First-principles data

Task: estimate the PBEsol + defect scattering theory result for tungsten substituting for aluminum in nickel monoaluminide (Pm3̄m) (remark: not checked against measurements).
Answer: residual resistivity per atomic percent in the dilute limit 14.9 μΩ cm per at.%

Q: What does r2SCAN + defect scattering theory give for interstitial Zr in ZrSi2 (Cmcm) (remark: not checked against measurements; a host atom left its site as it relaxed)?
A: The isotropic average of the dilute-limit defect resistivity per at.% is 65.6 μΩ cm per at.%, the a-axis residual resistivity per atomic percent in the dilute limit is 48.5 μΩ cm per at.%, the b-axis residual resistivity per atomic percent in the dilute limit is 108 μΩ cm per at.% and the c-axis residual resistivity per atomic percent in the dilute limit is 40.3 μΩ cm per at.%.